Calculated properties

According to optB88-vdW, Cu3In2AlO6 (C2/m) (+2% uniaxial strain along [100], other dimensions held) (remark: doubtful) has a direction-averaged hole mass mh (harmonic mean) of 3.810 m0.